First-principles data

Crystal, Symmetry, System, Method, Remark, Result
gaseous HfCl2, -, name: hafnium dichloride, binary-encounter-Bethe (BEB) theory on Hartree-Fock orbitals with an ωB97M-V threshold, not checked against measurements; Hartree-Fock's electronic state may differ from DFT's, total electron-impact ionization cross section at 70 eV 10.9 Å²; total electron-impact ionization cross section at 100 eV 10.4 Å²; total electron-impact ionization cross section at 200 eV 7.93 Å²; total electron-impact ionization cross section at 500 eV 4.54 Å²; total electron-impact ionization cross section at 1000 eV 2.72 Å²
beta-Si₃N₄, -, "interstitial B (Bᵢ) diffusion, path: the lowest for long-range travel along one line, charge -1", HSE06, not checked against measurements, migration barrier 0.86 eV
hexagonal La₂O₃, "P3̄m1, trigonal", "complex formed by a F substitutional on O and an O vacancy, at the lowest point of the migration energy curve", PBEsol, the pair may not be bound; a rival form or path lies close; not checked against measurements, "lowest principal value of the elastic dipole (positive if it expands the crystal) (charge +3, Fermi level at the valence band top) 5.2 eV; middle principal value of the elastic dipole (positive if it expands the crystal) (charge +3, Fermi level at the valence band top) 6.2 eV; highest principal value of the elastic dipole (positive if it expands the crystal) (charge +3, Fermi level at the valence band top) 6.2 eV"
glassy phosphosilicate network of composition Si₃₂P₄O₇₄ with 0.125 P atoms per Si, -, "one NH3 molecule, energetically preferred site in one glass model, centered 2.25 Å from the nearest atom of the unperturbed network, closest approach N–Si at 1.98 Å", r2SCAN+rVV10, not checked against measurements; the glass is a bond-switching model, "solution energy (from the free gas, negative if bound) -0.93 eV; zero-point correction to the solution energy 0.17 eV"
amorphous form of InGaZnO₄, -, "Zn atom (bonded to 4 O; 3.40 Å from the defect) at interstitial H (charge +1; as a hydroxyl; nearest metals Ga at 2.3 Å, Zn at 2.6 Å, In at 2.8 Å, In at 2.9 Å and In at 3.0 Å)", LAK on r2SCAN geometries, such values missed their lab check; a learned potential made the glass; includes a lasting rearrangement of the glass, quadrupole coupling C_Q of ⁶⁷Zn 24.3 MHz
4H-SiC, P63mc, "Ge on C's site, 4H polytype, hexagonal (h) C site, charge +1, 1 unpaired electron, no free-carrier scattering, 1e20 defects/cm³, averaged over directions", PBEsol (partly with r2SCAN force constants) + T-matrix and Boltzmann transport, "the same calculation in r2SCAN missed its lab check on dopants that give free carriers; the defect's scattering is probably a little low; leaves out scattering by the defect's spin or reorientation; rough, as its electronic state depends on the k-points; sensitive to a small gap between the defect's levels", lattice thermal conductivity at 300 K (with only the defect's force-constant change) 193 W/(m K)
"aqueous conversion of [VO2(C4H4O6)(H2O)]⁻ (distorted trigonal bipyramidal, singlet, ligand bound by 1 alcohol O and 1 carboxyl O, protonated at alcohol O and carboxyl O) to [VO(C4H4O6)(OH)2]⁻ (trigonal bipyramidal, singlet, ligand bound by 1 alcohol O and 1 carboxyl O, protonated at alcohol O and carboxyl O)", -, "balanced by liquid water; ligand, in any protonation state: L-tartrate", PBE0-D3(BJ)/SMD//B3LYP-D4 with no outer waters, not checked against measurements, standard Gibbs energy change at 25 °C -3.3 kJ/mol
beta-Ga2O3, C2/m, "Zn on Ga's site, charge 0, spin 1/2, on the Ga site with 4 O at a mean 1.84 Å, about Cs symmetry, nucleus: Zn with 4 O at 1.89 to 2.02 Å, part of the defect, 2.02 Å from the atom with the most spin", r2SCAN on HSE06 geometries, -, quadrupole coupling eQVzz/h of ⁶⁷Zn 26.2 MHz; net spin on the atom (in its Voronoi cell) 0.036 electrons
thermal atomic layer deposition of rhodium on Rh(111) from alternating pulses of Rh(hfac)(CO)₂ and H₂O₂, -, "doses: 10 Pa for 2 s then 100 Pa for 10 s, with 5 s purges, hfac: hexafluoroacetylacetonate", a mean-field microkinetic model on RPBE//rev-vdW-DF2 (worse than guessing on published processes), "this model missed its lab check; depends on steps whose barriers are unknown; the model has no sink for the precursor's carbon, so any that stays limits growth; self-limited growth", net Rh growth per cycle (300 °C) 0.61 atoms/nm²; net Rh growth per cycle (400 °C) 0.54 atoms/nm²
Li₅Sn₂, "R3̄m, rhombohedral", relaxed using the r2SCAN functional, PBEsol, -, mean Fermi velocity 8.59 ×10⁵ m/s
bare Ru(0001), -, "W atom (in F4W; bonded to 4 F, and to Ru of the surface) of the adsorbed product of the step WF5* → WF4* + F* (earlier: WF6 dissociates at its bond to F), coverage 0.99 per nm²", RPBE ΔSCF on r2SCAN+rVV10 geometries, not checked against measurements; the product may have lower forms; less sure for a transition metal in a compound, "core-level W 4f7/2 binding-energy shift (relative to W bonded to 6 F in gaseous WF6, after adding the adsorbate-free surface's work function) -6.77 eV"
the reaction AlH(Me-amd)* → Al(Me-amd)* + H* on Al/Co-terminated CoAl(110), -, "Me-amd: N,N'-dimethylacetamidinate", r2SCAN+rVV10//rev-vdW-DF2, this method puts whole depositions too far uphill; the slab's lower magnetic state isn't used, reaction energy (each species adsorbed separately) -0.04 eV